{"compound": "Ti4SnC3Ge2", "space_group": "#156", "method": "PBE", "volume [Å³ per atom]": 16.9}
{"compound": "YNaAsBr", "space_group": "#123", "system": "-1% biaxial strain in the (001) plane", "method": "optB88-vdW", "volume [Å³ per atom]": 24.9}
{"compound": "Al3Pt", "space_group": "#12", "method": "PET-OMat-S (machine-learned potential)", "volume [Å³ per atom]": 15.6}
{"compound": "TiSi3O8", "space_group": "R3m", "method": "SevenNet-l3i5 (machine-learned potential)", "volume [Å³ per atom]": 19.0}
{"compound": "Ge3Si3N8", "space_group": "#5", "system": "-1.2% biaxial strain in the (010) plane", "method": "SevenNet-l3i5 (machine-learned potential)", "volume [Å³ per atom]": 10.5}
{"compound": "SiWO5", "space_group": "#6", "method": "PET-OMAD-S (machine-learned potential)", "volume [Å³ per atom]": 13.5}
{"compound": "CuAu-ordered GaInSb2", "space_group": "#115", "method": "PBEsol", "volume [Å³ per atom]": 31.5}
{"compound": "BaCs4Br6", "space_group": "#167", "method": "PBE", "volume [Å³ per atom]": 47.6}
{"compound": "L10 PdFe", "space_group": "P4/mmm", "method": "MACE-MPA-0 (machine-learned potential)", "volume [Å³ per atom]": 14.0}
{"compound": "WHfO5", "space_group": "#107", "system": "at 4 GPa", "method": "PET-OMAD-S (machine-learned potential)", "volume [Å³ per atom]": 18.6}
{"compound": "ZrHfBa2N4", "space_group": "#99", "method": "PBEsol", "volume [Å³ per atom]": 17.8}
{"compound": "Al3ScO6", "space_group": "#148", "method": "PBEsol", "volume [Å³ per atom]": 10.1}